{"compound": "Y2Si3N4O3", "space_group": "P-421m", "system": "(100) surface, 3.8 Å film", "method": "DFT (PBE)", "calculated Eg^dir [eV]": 2.604}
{"compound": "tetragonal PdPb2", "space_group": "I4/mcm, No. 140", "method": "DFT (PBEsol)", "DOS near EF (about ±0.2 eV) [states/eV per atom]": 0.518}
{"compound": "ZrO2", "space_group": "P42/nmc", "method": "SevenNet-l3i5+D3(BJ) (machine-learned potential)", "formation energy per atom [eV per atom]": -3.4, "experiment": "ZrO2 (phase not stated): formation enthalpy = -1100.8 kJ/mol (298 K)"}
{"compound": "monoclinic Hf2ZrS3Se3", "space_group": "Cm, No. 8", "method": "PET-OMAD-S+D3(BJ) (machine-learned potential)", "lowest optical phonon frequency at Γ (imaginary shown as negative) [cm^-1]": 60.14}
{"compound": "orthorhombic NaAlI4", "space_group": "Pnma, No. 62", "system": "point defect K_Na, 1/4 substitution", "method": "DFT (PBEsol)", "substitutional energy [eV]": -0.5}
{"compound": "TiSTe", "system": "neutral Te vacancy in a sheet, under +3% of biaxial strain in its plane, 36-atom cell", "method": "AM05", "DOS near EF (about ±0.4 eV) [states/eV per atom]": 0.469, "spin polarisation of the electronic states near the Fermi level [%]": 12.30, "total magnetic moment per cell [Bohr magnetons]": 1.378, "maximum spin magnetic moment on a single atom [Bohr magnetons]": 0.162}
{"compound": "ZnWO4", "space_group": "C2/c", "system": "sheet, 3 layers", "method": "rVV10", "EA [eV]": 4.6}
{"compound": "Al6P2AsSb3", "space_group": "Pmm2", "system": "neutral Sb vacancy (site 3 of 3), 48-atom cell, from the pure elements", "method": "PET-OMat-S (machine-learned potential)", "ΔEf [eV]": 2.6}